First-principles data

At the DFT (LDA) level, Y,W-codoped polar orthorhombic HfO2 (Pca2₁) with 6.25% Y and 3.12% W on the cation sites (cell relaxed to zero stress, single Hf29Y2WO64 SQS, all units switched together via the tetragonal structure) (remark: the same calculation in r2SCAN+rVV10 missed its lab check; real films switch at far lower fields) shows an intrinsic coercive field from the path's steepest slope (forward) of 16.2 MV/cm and an intrinsic coercive field from the path's steepest slope (backward) of 15.6 MV/cm.
At the DFT-r2SCAN level, polar o-phase ZrO2 (Pca21, No. 29) with S at an anion-site fraction of 3.12% (mechanically free Zr32O62S2 cell, single-domain switching by way of Pbcm, oxygen traversing the cation layers) (remark: the same calculation in r2SCAN+rVV10 missed its lab check; real films switch at far lower fields) shows an intrinsic coercive field from the path's steepest slope (forward) of 11.2 MV/cm and an intrinsic coercive field from the path's steepest slope (backward) of 11.2 MV/cm.
According to DFT (LDA), Si-doped polar orthorhombic (Pca2_1) Hf0.5Zr0.5O2 with Si on 3.12% of the cation sites and uncompensated vacancies on 3.12% of the O sites (cell relaxed to zero stress, single Zr16Hf15SiO62 SQS, all units switched together through Pbcm, oxygen penetrating the cation planes) (remark: the same calculation in r2SCAN+rVV10 missed its lab check; real films switch at far lower fields) has an intrinsic coercive field from the path's steepest slope (forward) of 17.6 MV/cm and an intrinsic coercive field from the path's steepest slope (backward) of 12.9 MV/cm.
At the r²SCAN+rVV10 level, wurtzite AlN with 16.7% Ga and 16.7% Lu on the cation sublattice (0 GPa, one Al32Ga8Lu8N48 quasirandom supercell, spatially uniform +P to −P switching through P6_3/mmc) (remark: this method missed its lab check; real films switch at far lower fields) shows an intrinsic coercive field from the path's steepest slope (forward) of 27.5 MV/cm and an intrinsic coercive field from the path's steepest slope (backward) of 27.8 MV/cm.
According to r²SCAN+rVV10, wurtzite GaN with Sr on 4.17% of the cation sites and Ti on 4.17% of the cation sites (stress-free, one quasi-random Ga44Sr2Ti2N48 cell, uniform polarization reversal through the layered hexagonal structure) (remark: this method missed its lab check; real films switch at far lower fields) has an intrinsic coercive field from the path's steepest slope (forward) of 38.5 MV/cm and an intrinsic coercive field from the path's steepest slope (backward) of 38.6 MV/cm.
According to DFT-r2SCAN, Hf0.5Zr0.5O2 (polar orthorhombic Pca2₁) doped with Ca on 6.25% of the cation sublattice and charge-balanced by vacancies on 3.12% of O sites (ε = +2% (biaxial), (111) film, Hf15Zr15Ca2O62 SQS supercell, uniform P reversal, oxygen moving across the cation planes via a Pbcm structure) (remark: the same calculation in r2SCAN+rVV10 missed its lab check; real films switch at far lower fields) has an intrinsic coercive field from the path's steepest slope (forward) of 18.8 MV/cm and an intrinsic coercive field from the path's steepest slope (backward) of 18.3 MV/cm.
According to r²SCAN+rVV10, O-deficient orthorhombic Pca2_1 Hf0.5Zr0.5O2 with uncompensated vacancies on 3.12% of the O sites ((111) thin film, in-plane biaxial strain 0%, one Hf16Zr16O62 quasirandom supercell, homogeneous ferroelectric switching with the path passing through the tetragonal polymorph) (remark: this method missed its lab check; real films switch at far lower fields) has an intrinsic coercive field from the path's steepest slope (forward) of 15.0 MV/cm and an intrinsic coercive field from the path's steepest slope (backward) of 15.0 MV/cm.
According to DFT-r2SCAN, w-ZnO with 4.17% Se on the anion sublattice (no applied stress, Zn48O46Se2 supercell, polarization reversed uniformly by way of the layered hexagonal phase) (remark: the same calculation in r2SCAN+rVV10 missed its lab check; real films switch at far lower fields) has an intrinsic coercive field from the path's steepest slope (forward) of 22.9 MV/cm and an intrinsic coercive field from the path's steepest slope (backward) of 22.9 MV/cm.
At the DFT-r2SCAN level, Hf0.5Zr0.5O2 (polar orthorhombic Pca2₁) doped with Sc on 12.5% of the cation sublattice and charge-balanced by vacancies on 3.12% of O sites (ε = +2% (biaxial), (111) film, Hf14Zr14Sc4O62 SQS supercell, uniform P reversal, oxygen moving across the cation planes via a Pbcm structure) (remark: the same calculation in r2SCAN+rVV10 missed its lab check; the polar phase is strongly distorted; real films switch at far lower fields) shows an intrinsic coercive field from the path's steepest slope (forward) of 21.2 MV/cm and an intrinsic coercive field from the path's steepest slope (backward) of 16.3 MV/cm.
At the DFT-r2SCAN level, Hf0.75Zr0.25O2 (polar orthorhombic Pca2₁) doped with Al on 6.25% of the cation sublattice and charge-balanced by vacancies on 1.56% of O sites (cell relaxed to zero stress, single Hf23Zr7Al2O63 SQS, all units switched together via the tetragonal structure) (remark: the same calculation in r2SCAN+rVV10 missed its lab check; the tetragonal structure is distorted; real films switch at far lower fields) shows an intrinsic coercive field from the path's steepest slope (forward) of 10.2 MV/cm and an intrinsic coercive field from the path's steepest slope (backward) of 7.3 MV/cm.
According to r²SCAN+rVV10, wurtzite AlN with 8.33% Sr and 8.33% Ti on the cation sublattice (0 GPa, one Al40Sr4Ti4N48 quasirandom supercell, spatially uniform +P to −P switching through P6_3/mmc) (remark: this method missed its lab check; real films switch at far lower fields) has an intrinsic coercive field from the path's steepest slope (forward) of 29.5 MV/cm and an intrinsic coercive field from the path's steepest slope (backward) of 28.6 MV/cm.
According to DFT-r2SCAN, w-GaN with 4.17% P on the anion sublattice (no applied stress, Ga48P2N46 supercell, polarization reversed uniformly by way of the layered hexagonal phase) (remark: the same calculation in r2SCAN+rVV10 missed its lab check; real films switch at far lower fields) has an intrinsic coercive field from the path's steepest slope (forward) of 38.0 MV/cm and an intrinsic coercive field from the path's steepest slope (backward) of 38.0 MV/cm.
According to DFT-PBEsol, polar orthorhombic (Pca21) ZrO2 with Er on 6.25% of the cation sites and compensating vacancies on 1.56% of the O sites ((001) film at 0% biaxial strain, one quasi-random Zr30Er2O63 cell, uniform polarization reversal through the tetragonal structure) (remark: the same calculation in r2SCAN+rVV10 missed its lab check; real films switch at far lower fields) has an intrinsic coercive field from the path's steepest slope (forward) of 7.7 MV/cm and an intrinsic coercive field from the path's steepest slope (backward) of 6.0 MV/cm.
According to DFT (LDA), polar orthorhombic (Pca21) ZrO2 with V on 6.25% of the cation sites and N on 3.12% of the anion sites (stress-free, one quasi-random Zr30V2O62N2 cell, uniform polarization reversal with oxygen crossing the cation planes, through Pbcm) (remark: the same calculation in r2SCAN+rVV10 missed its lab check; real films switch at far lower fields) has an intrinsic coercive field from the path's steepest slope (forward) of 14.0 MV/cm and an intrinsic coercive field from the path's steepest slope (backward) of 13.9 MV/cm.
According to DFT (LDA), Y,W-codoped polar orthorhombic ZrO2 (Pca2₁) with 12.5% Y and 6.25% W on the cation sites (at zero stress, one Zr26Y4W2O64 SQS realization, spatially uniform switching, roles of polar and spacer layers exchanged) (remark: the same calculation in r2SCAN+rVV10 missed its lab check; real films switch at far lower fields) has an intrinsic coercive field from the path's steepest slope (forward) of 9.2 MV/cm and an intrinsic coercive field from the path's steepest slope (backward) of 9.6 MV/cm.
At the DFT (LDA) level, HfO2 (polar orthorhombic Pca2₁) doped with Ba on 6.25% of the cation sublattice and charge-balanced by vacancies on 3.12% of O sites (ε = 0% (biaxial), (001) film, Hf30Ba2O62 SQS supercell, uniform P reversal, oxygen moving across the cation planes via a Pbcm structure) (remark: the same calculation in r2SCAN+rVV10 missed its lab check; real films switch at far lower fields) shows an intrinsic coercive field from the path's steepest slope (forward) of 18.6 MV/cm and an intrinsic coercive field from the path's steepest slope (backward) of 18.5 MV/cm.